Compound & Space group & System & Method & Calculated E$_{gap}$ [eV] & observed \\
\hline
FeTa$_{7}$ & I4/mmm & - & DFT (LDA) & 0.00 & - \\
PbS$_{3}$SnZn & I4mm & - & HSEsol+SOC & 0.18 & - \\
Ga$_{6}$IrSeTe & P$\bar{6}$2c & - & DFT (LDA) & 0.00 & - \\
Mo$_{2}$NW & P6$_{3}$/mmc & - & mBEEF & 0.00 & - \\
Mo4W5 & C2/m & -3% biaxial strain in the (001) plane & LDA (VWN) & 0.00 & - \\
CrN$_{3}$Ti$_{2}$ & I4/mmm & biaxially strained by -0.75% in the (001) plane & hybrid DFT (HSE06) & 0.00 & - \\
thortveitite-type Ge$_{2}$In$_{2}$O$_{7}$ & C2/m & - & r2SCAN+D3(BJ) & 2.70 & band gap 4.43 eV \\
BaMnO$_{4}$Zn & Fmm2 & - & hybrid DFT (HSE06) & 1.92 & - \\